Simulation summary

Task: estimate the WC result for HfZnIn [#194].
Answer: DOS within ~0.2 eV of E<sub>F</sub> 0.377 states/eV per atom

Q: What does DFT (PBEsol) give for Sr<sub>2</sub>PtAl [#160] (-2% uniaxial strain parallel to [11-20])?
A: The DOS within ~0.2 eV of E<sub>F</sub> is 0.816 states/eV per atom, the ⟨v<sub>F</sub>⟩ is 4.063 10⁵ m/s, the strain energy E<sub>s</sub> is 0.829 meV per atom and the stress along the uniaxial loading direction (positive for tension) is -0.355 GPa.

Task: estimate the r²SCAN+SOC result for Mo2SnP [Pmn21] (on the lattice of Mo2AsP).
Answer: DOS within ~0.2 eV of E<sub>F</sub> 0.522 states/eV per atom

Task: estimate the revTPSS result for Ti<sub>3</sub>N<sub>2</sub> [#166] (in the Hf<sub>3</sub>N<sub>2</sub> lattice).
Answer: DOS within ~0.2 eV of E<sub>F</sub> 0.610 states/eV per atom